DFT results

Within r2SCAN ΔSCF on r2SCAN+rVV10 geometries, a surface Ru atom (bonded to H and 9 Ru, and to C of the adsorbate; level with the adsorbate-free surface's top heavy atom) beside reacted EtI (split into C2H5 (on Ru) and I (on Ru)) on bare Ru(0001) surface (surface concentration Γ = 0.99 nm⁻²) (remark: its lab check passed, but had no case like this; other products may be lower) is found to have a binding energy of the Ru 3d5/2 photoemission line (zero at the Fermi level, calibrated using one measured line) of 279.78 eV, a binding energy offset of the ruthenium 3d5/2 photoemission peak from the substrate's own peak of -0.22 eV, an initial-state component of the Ru 3d5/2 binding energy shift with respect to the substrate line of -0.19 eV and a Ru 3d5/2 XPS shift due to final-state effects, measured from the substrate's own peak of -0.03 eV.